crystal & space group & system & functional & remark & result \\
\hline
Mg2La3In & C2/m & Sn substituting for In, 1 in 4 & HISS & - & mean density of states in a window of roughly ±0.4 eV centred on E$_F$ 0.726 states/eV per atom \\
La6PSb5 & C2/m & (010) surface, 20.3 Å film & DFT-LDA & doubtful: it includes the strain energy of another functional's geometry & specific surface energy 1.1 J/m² \\
CN$_4$Ti$_8$ & R$\bar{3}$m, No. 166 & Bi-for-Ti substitution (3-fold site), 1 of 16 replaced & DFT (PBEsol) & - & cell length a 5.946 Å; c-axis length 15.14 Å; average distance from the impurity site to the 3 nearest atoms 2.744 Å; lattice volume change on a per-atom basis 4.054 % \\
InGa4As3Sb2 & R3m & (11-20) surface, 6.3 Å film & SG4 & doubtful: it includes the strain energy of another functional's geometry & specific surface energy 0.6 J/m² \\